Calculated properties

Calculations on the (100) ScHf4TaGe4 surface [P4/m] with r2SCAN meta-GGA yield a work function of 3.48 eV.